Computed values

1. TiTaGe2 (Pmm2, no. 25): GGA-PBEsol volume 16.1 Å³/atom
2. LuAgSSe (I41md, no. 109): DFT-LDA (remark: doubtful: it includes the strain energy of another functional's geometry) formation energy -1.19 eV per atom